First-principles data

We ran PBEsol ΔSCF on r2SCAN+rVV10 geometries on a C atom (in C3H9Si; bonded to 3 H and Si; one of 2 alike) of the adsorbed product of the step SiMe3(NMe2) → SiMe3* + NMe2* on bare hexagonal La2O3(0001) (coverage 0.83 per nm²) (remark: its lab check passed, but had no case like this; the product may have lower forms; a little less sure, as it converged slowly) and found that its core-level C 1s binding energy (from the vacuum level of the adsorbate-free surface, calibrated to one measured line) is 288.91 eV.